Simulation summary

Crystal	Symmetry	Case	observed	Theory	Remark	Result
Na₅LiF₆	P3̄m1, trigonal	-	-	DFT-PBEsol	-	effective mass of electrons 0.61 m_e
BaMgC₂O₆	R3̄m, rhombohedral	initially R3̄m	-	HSE06@PBE	-	calculated bandgap energy 6.17 eV
Sc₂Ge₂S₅	P3̄m1, trigonal	-	-	SevenNet-0 (machine-learned potential)	doubtful: it includes the strain energy of another functional's geometry	formation energy -1.07 eV atom⁻¹
BaTiO3	Amm2	-	BaTiO3 (P4mm): band gap = 3.2 eV (undoped)	DFT-PBEsol	-	calculated bandgap energy 2.15 eV
PbSrTi₂O₆	P4/mmm, tetragonal	-	-	mBJ	-	hole effective mass (harmonic mean over directions) 0.586 m_e
LuInGa2O6	P-3m1	-	-	revPBE	doubtful: it includes the strain energy of another functional's geometry	formation energy -1.97 eV atom⁻¹
Pd₃Bi₂S₂	C2/m, monoclinic	-	-	DFT-PBE	-	mass density 8.717 g/cc; mean nearest-neighbour distance 2.489 Å; length of lattice vector a 11.96 Å; b-axis lattice constant 8.484 Å; c 8.403 Å; ∠(a, c) of the conventional cell 134.3 degrees
Heusler MgPd₂In	-	-	-	DFT-PBE	-	calculated bandgap energy 0.00 eV
SrPbPI	Pmm2, orthorhombic	-	-	PBE+D3(BJ)	-	mass density 4.353 g/cc; mean nearest-neighbour distance 2.879 Å; length of lattice vector a 4.248 Å; b-axis lattice constant 4.821 Å; c 8.432 Å; mean distance d_avg of the 4 nearest atoms from the P site 2.813 Å
SbTe	P3̄m1, trigonal	-	a = 4.26, c = 23.9 Å (BiSe type)	DFT-PBEsol	-	length of lattice vector a 4.297 Å; c 23.32 Å; mass density 6.663 g/cc; mean nearest-neighbour distance 3.019 Å; min. NN distance for Sb 2.929 Å
CaAu₂Cd	Fm3̄m, cubic	at the lattice parameters of CaPd₂Cd	-	DFT-PBEsol	-	compression modulus 130 GPa
Ca₂TiSiO₆	P4/mmm, tetragonal	-	-	DFT-PBE	-	calculated bandgap energy 1.77 eV
NbTi₃O₈	C2/m, monoclinic	(001) plane strained biaxially by +2.4%	-	DFT-PBEsol	-	d_max from Nb to its first coordination shell 2.007 Å; out-of-plane strain ε_⊥ for the (001) orientation -3.071 %
InGa₂P₂As	Imm2, orthorhombic	-	-	PET-MAD-S 1.6 (machine-learned potential)	-	formation energy -0.43 eV atom⁻¹
ordered Sc₀.₅In₀.₅N	P3m1, trigonal	(0001) plane strained biaxially by -1.5%	-	DFT-r2SCAN	-	calculated bandgap energy 1.80 eV
Hf₂Zr₃TaN₆	P3m1, trigonal	(0001) in-plane biaxial strain of -4.5%, no out-of-plane cell relaxation	-	DFT-r2SCAN	-	calculated bandgap energy 0.00 eV